Sc2FeAl4Si2 (I4/mmm), neutral vacancy on the Sc sublattice (V(Sc)), supercell size: 36 atoms, reference: pure elements
functional: r2SCAN+rVV10
formation energy: 3.52 eV

CrFeNi14 (P4/mmm), Pd substituting for Ni (site 1 of 5), 1 in 28
functional: PET-OMat-S (machine-learned potential)
substitution energy: 0.17 eV

SrRh2B2N (I4/mmm), K substituting for Sr (K(Sr)), 1 out of 5
functional: DFT (LDA)
remark: doubtful: it includes the strain energy of another functional's geometry
substitution energy: 2.55 eV

Al8P7As (Pm), Cd substituting for Al (Cd(Al)) (site 7 of 8), 1 out of 32
functional: hybrid DFT (HSE06)
remark: doubtful: the cell isn't fully relaxed
computed widest gap near the Fermi level: 2.004 eV
computed gap between filled and empty levels: 0.000 eV